DFT results

aluminum adatom on tungsten (211) by DFT-PBEsol -> energy change upon incorporation by exchange with a surface atom 0.828 eV